DFT results

Task: estimate the DD-RSH-CAM result for the point defect Ge_Se in monoclinic diarsenic triselenide (site 4e (2 × As, mean bond length 2.43 Å)) (remark: a charge may not be stable).
Answer: zero-phonon line (ZPL) for hole capture at q = -1 1.34 eV, Franck–Condon shift for hole capture at charge -1 0.78 eV, mean phonon energy Eph for capture of a hole by the -1 charge state 8 meV, lower bound on the Huang–Rhys factor S for hole capture in charge state -1 100.1, classical barrier height Eb for nonradiative h⁺ capture at q = -1 0.10 eV and emission maximum assuming radiative hole capture by a center of charge -1 0.56 eV

Task: estimate the DD-PBE0 on HSE06 geometries result for the point defect Alᵢ in wurtzite aluminium nitride (charge 0, spin 1/2, about Cs symmetry, nucleus: Al with 3 N at 1.89 to 1.94 Å and 1 Al at 2.30 Å, with the most spin).
Answer: ²⁷Al nuclear quadrupole coupling constant (NQCC) -7.45 MHz and spin density integrated over the atom's Voronoi cell 0.175 electrons